First-principles data

We ran r2SCAN on MnRu$_2$As in P4/mmm, #123 and found that its unit cell dimension a is 4.190 Å and its lattice constant c is 3.090 Å.
When NbWSi$_3$C$_5$ in P3m1, #156 is calculated with r2SCAN, the unit cell dimension a is 3.142 Å and the lattice constant c is 13.53 Å.
When Cu substituting for Au (8-fold site) in Sr3Au3Al2 in P21/m (1 in 12) is calculated with r2SCAN, the unit cell dimension a is 4.595 Å, the b is 15.19 Å, the lattice constant c is 6.326 Å, the average distance from the dopant site to its 2 nearest neighbors is 2.653 Å and the relative change in mean atomic volume is -0.165 %.
When Cs2La2Bi2Se in I4/mmm is calculated with r2SCAN, the unit cell dimension a is 5.756 Å, the lattice constant c is 19.58 Å, the theoretical density is 5.328 g/cm³, the mean NN distance is 3.285 Å and the average distance between Se and its 4 nearest neighbours is 2.878 Å.